Calculated properties

The O atom (of those within 4 Å) whose 1s level changes most at an O vacancy holding one H (charge -1; with two electrons trapped on metals) in underdense amorphous InGaZnO4 of density 4.75 g/cm³ was studied in LAK on r2SCAN geometries (remark: such values missed their lab check; a learned potential made the glass; most sites may ionize in a larger cell; some sites aren't minima in HSE06; some sites include a lasting rearrangement of the glass; most sites are probably less stable than at charge +1), where its mean magnitude of the ¹⁷O quadrupolar coupling constant C_Q over 26 sites equals 3.88 MHz, its smallest magnitude of C_Q = e²qQ/h for ¹⁷O among 26 sites equals 1.40 MHz, its highest absolute value of C_Q(¹⁷O) across 26 sites equals 6.06 MHz, its standard deviation (1σ) of the magnitude of the ¹⁷O quadrupolar coupling constant C_Q over 26 sites equals 1.26 MHz and its average absolute ¹⁷O quadrupole coupling constant C_Q for the 3 sites where O is bonded to 2 In and 1 Ga equals 4.50 MHz.